Calculated properties

Compound; Symmetry; Functional; Result
MgIn2Ga2; P4/mbm; r²SCAN; "width of hyperbolic range 0.00 eV; mean interband ε2 from 800 to 2500 nm 72"
Tl3ThCl7; Cm, #8; r2SCAN+rVV10; volume 30.3 Å³ per atom
BaSrIn; Pnma, #62; r²SCAN; "quadrupole coupling size (Sr) 13.9 MHz; highest NQR line (Sr) 2.30 MHz; field gradient Vzz (In) 6.58 ×10²¹ V/m²; field gradient's asymmetry (In) 0.96; quadrupole coupling size (In) 123 MHz; highest NQR line (In) 18.8 MHz"
C20H8NiS12; P-1, #2; r2SCAN+rVV10; "states at the Fermi level per eV per atom of its element (Ni 3d) 0.22; states at the Fermi level per eV per atom of its element (C 2p) 0.048; states at the Fermi level per eV per atom of its element (H 1s) 0.00; states at the Fermi level per eV per atom of its element (S 3p) 0.15"
FrAtCl2; R-3m, #166; r2SCAN+rVV10; formation energy -1.38 eV per atom
C8H8N2O3; P-1, #2; r2SCAN+rVV10; formation energy -0.38 eV per atom
Cs2RbMnO4; Imm2, #44; HSE06; sizes of the largest moments within atomic spheres (Mn) 1.58 μB
La2InO2; I4/mmm; r2SCAN shifted to the HSE06 gap; "refractive index at long wavelengths 6.22; electronic permittivity 38.7; refractive index at 589 nm 2.33; birefringence at long wavelengths 4.145; birefringence at 589 nm 1.284; onset of direct absorption at 1 per μm 0.27 eV"
Hf3Ru4Ga; R-3m, #166; r²SCAN; "absorption of a small sphere in water (400 to 700 nm) 8.7 μm²/μm³; absorption of a small sphere in water (700 to 1350 nm) 3.8 μm²/μm³"
Cs2CuCl3F; Immm, #71; r2SCAN+rVV10; "energy above hull 84 meV/atom; cohesive energy 3.37 eV/atom; density 3.96 g/cm³"
Pd3Cu2Al; Cmmm, #65; r²SCAN; "mean Bader charge (Pd) -0.78 e; mean Bader charge (Cu) 0.20 e; mean Bader charge (Al) 1.95 e"
CuP4Se4I; Cmce, #64; r2SCAN+rVV10; "mean Bader basin volume (Cu) 14.6 Å³; mean Bader basin volume (P) 19.7 Å³; mean Bader basin volume (Se) 32.8 Å³; mean Bader basin volume (I) 44.5 Å³"
La3Mg7Ir4; C2/m; r²SCAN; elastic constant (C46) 8.6 GPa
MoPd2Cu; P4/mmm, #123; r²SCAN; "interband ε2 (0.5 eV) 66; interband ε2 (0.75 eV) 60; interband ε2 (1 eV) 44; interband ε2 (1.25 eV) 39; interband ε2 (1.5 eV) 27; interband ε2 (2 eV) 29"
Ba3Pd3In8; Immm; r²SCAN; states at the Fermi level 0.28 per eV per atom
SnSO4; P-1, #2; r2SCAN+rVV10 shifted to the HSE06 gap; "refractive index at 589 nm (at 35° from c) 1.91; refractive index at 589 nm (at 13° from a) 1.92; refractive index at 589 nm (at 38° from b) 1.98"
NaSrBO3; P21/c, #14; r2SCAN shifted to the HSE06 gap; "refractive index at 589 nm (at 35° from c) 1.65; refractive index at 589 nm (along b) 1.68; refractive index at 589 nm (at 25° from a) 1.69"
AuGa8; I4/mmm, #139; r²SCAN; "mean Bader charge (Au) -0.77 e; mean Bader charge (Ga) 0.10 e"
β-CdUO4; -; r²SCAN; electron effective mass 12.00 electron masses
Ba2CaF8; Cm, #8; r²SCAN; bulk modulus 55 GPa
SrBi2Te4; R-3m, #166; HSE06; calculated band gap 1.12 eV
TlMnNpSe3; P21/m, #11; r2SCAN+rVV10; "mean Bader charge (Tl) 0.59 e; mean Bader charge (Mn) 1.00 e; mean Bader charge (Np) 1.77 e; mean Bader charge (Se) -1.12 e"
LaCuAuSn2; P4/nmm, #129; r²SCAN; density 9.28 g/cm³
Li4PN3; Cc, #9; r²SCAN; "mean Bader charge (Li) 0.88 e; mean Bader charge (P) 3.18 e; mean Bader charge (N) -2.23 e"
ScMg2Sn3; Cmmm; r²SCAN; states at the Fermi level 0.43 per eV per atom
ScMgNiIr; F-43m, #216; r²SCAN; "site moments (Sc) -0.07 μB; site moments (Ni) 0.38 μB; site moments (Ir) 0.08 μB"
BaSb2O4; C2/m, #12; r2SCAN+rVV10; "electron mass (at 8° from c) 0.67 m_e; electron mass (along b) 2.8 m_e; electron mass (at 8° from the normal to the bc plane) 3.8 m_e"
LaTa2Ru3; P4/mmm, #123; r²SCAN; "mean Bader charge (La) 1.04 e; mean Bader charge (Ta) 1.33 e; mean Bader charge (Ru) -1.23 e"
C20H14I2N4O2; P-1, #2; r2SCAN+rVV10; distance to the next valence band 0.00 eV
C20H16Cl2O4S2; P-1, #2; r2SCAN+rVV10; calculated band gap 3.41 eV
Na4UMo4O16; I41/a, #88; r2SCAN+U; "field gradient Vzz (Na) 1.04 ×10²¹ V/m²; field gradient's asymmetry (Na) 0.62; quadrupole coupling size (Na) 2.61 MHz; highest NQR line (Na) 1.38 MHz; field gradient Vzz (Mo) 3.77 ×10²¹ V/m²; field gradient's asymmetry (Mo) 0.64"
KLi2SbS4; I-42m, #121; r²SCAN; distance to the next valence band 0.03 eV